Formula, Space group, Theory, Result
ZrS2, P63mc, r2SCAN+rVV10, electron density of states mass 3.9 m_e; effective density of conduction states at 300 K 2e+20 per cm³; distance to the next conduction band 0.00 eV; hole mass 0.88 m_e; hole density of states mass 3.1 m_e; effective density of valence states at 300 K 1.4e+20 per cm³
LaIn3S6, P21/m, DFT-r2SCAN, electron density of states mass 0.24 m_e; effective density of conduction states at 300 K 3e+18 per cm³; distance to the next conduction band 0.32 eV; hole mass 1.4 m_e; hole density of states mass 3.2 m_e; effective density of valence states at 300 K 1.4e+20 per cm³
Sr9Cr5O18, Cmc2_1, r2SCAN+U, electron density of states mass 10 m_e; effective density of conduction states at 300 K 8.3e+20 per cm³; distance to the next conduction band of its spin 0.00 eV; distance to the conduction bottom of the other spin 1.22 eV; hole mass 25 m_e; hole density of states mass 6.6 m_e
Mn3Cr2Nb(PO4)6, P1, r2SCAN+U, electron density of states mass 7.0 m_e; effective density of conduction states at 300 K 4.6e+20 per cm³; distance to the next conduction band of its spin 0.21 eV; hole mass 19 m_e; hole density of states mass 10 m_e; effective density of valence states at 300 K 8.5e+20 per cm³
MnFeO(BO3), Pnma, r2SCAN+U, electron density of states mass 7.0 m_e; effective density of conduction states at 300 K 4.6e+20 per cm³; distance to the next conduction band of its spin 0.00 eV; distance to the conduction bottom of the other spin 2.58 eV; hole mass 1.6 m_e; hole density of states mass 1.5 m_e
La5C2I9, P-1, r2SCAN+rVV10, electron density of states mass 3.0 m_e; effective density of conduction states at 300 K 1.3e+20 per cm³; distance to the next conduction band 0.01 eV; hole mass 3.6 m_e; hole density of states mass 5.4 m_e; effective density of valence states at 300 K 3.2e+20 per cm³
Pb2TiO(AsO4)2, P2_1/c, DFT-r2SCAN, electron density of states mass 4.0 m_e; effective density of conduction states at 300 K 2e+20 per cm³; distance to the next conduction band 0.00 eV; hole mass 2.8 m_e; hole density of states mass 4.3 m_e; effective density of valence states at 300 K 2.3e+20 per cm³
Na2Rh2NpS6, C2/m, DFT-r2SCAN, electron density of states mass 2.2 m_e; effective density of conduction states at 300 K 8e+19 per cm³; distance to the next conduction band of its spin 0.27 eV; hole mass 12 m_e; hole density of states mass 7.6 m_e; effective density of valence states at 300 K 5.3e+20 per cm³
FePa2S6, P2_1/c, DFT-r2SCAN, electron density of states mass 8.2 m_e; effective density of conduction states at 300 K 5.9e+20 per cm³; distance to the next conduction band of its spin 0.05 eV; hole mass 1.4 m_e; hole density of states mass 2.6 m_e; effective density of valence states at 300 K 1.1e+20 per cm³
Er3Al5O12, Ia-3d, DFT-r2SCAN, electron density of states mass 1.0 m_e; effective density of conduction states at 300 K 2.6e+19 per cm³; distance to the next conduction band 0.28 eV; hole mass 3.2 m_e; hole density of states mass 5.1 m_e; effective density of valence states at 300 K 2.9e+20 per cm³
Rb2SCl4, I4/mmm, r2SCAN+rVV10, electron density of states mass 4.1 m_e; effective density of conduction states at 300 K 2.1e+20 per cm³; distance to the next conduction band 0.62 eV; hole mass 14 m_e; hole density of states mass 16 m_e; effective density of valence states at 300 K 1.6e+21 per cm³
CsKNaCl3, P2_1/m, r2SCAN+rVV10, electron density of states mass 0.44 m_e; effective density of conduction states at 300 K 7.3e+18 per cm³; distance to the next conduction band 0.70 eV; hole mass 2.5 m_e; hole density of states mass 5.3 m_e; effective density of valence states at 300 K 3.1e+20 per cm³
MnUSe3, Cmcm, DFT-r2SCAN, electron density of states mass 7.5 m_e; effective density of conduction states at 300 K 5.2e+20 per cm³; distance to the next conduction band of its spin 0.16 eV; hole mass 0.95 m_e; hole density of states mass 1.0 m_e; effective density of valence states at 300 K 2.5e+19 per cm³
AmVO4, Fddd, DFT-r2SCAN, electron density of states mass 21 m_e; effective density of conduction states at 300 K 2.3e+21 per cm³; distance to the next conduction band of its spin 0.69 eV; hole mass 25 m_e; hole density of states mass 15 m_e; effective density of valence states at 300 K 1.4e+21 per cm³
BaBe2As2, I4/mmm, DFT-r2SCAN, electron density of states mass 0.73 m_e; effective density of conduction states at 300 K 1.6e+19 per cm³; distance to the next conduction band 0.31 eV; hole mass 0.34 m_e; hole density of states mass 0.82 m_e; effective density of valence states at 300 K 1.9e+19 per cm³
C22H20CuN4O6, P-1, r2SCAN+rVV10, electron density of states mass 12 m_e; effective density of conduction states at 300 K 1e+21 per cm³; distance to the next conduction band of its spin 0.01 eV; distance to the conduction bottom of the other spin 0.02 eV; hole mass 48 m_e; hole density of states mass 9.4 m_e